First-principles data

Compound  Symmetry  Method  Result
hexagonal Ir3Y5  #193  r²SCAN  density 9.07 g/cm³
cubic IrInBa2O6  #225  r²SCAN  energy of formation -2.06 eV/atom
monoclinic UMgBa2S6  #14  r²SCAN+rVV10  energy of formation -1.93 eV/atom
RbNaNbCl6  P-31c  r²SCAN+rVV10 shifted to the HSE06 gap  refractive index at 589 nm (across c) 1.68; refractive index at 589 nm (along c) 1.72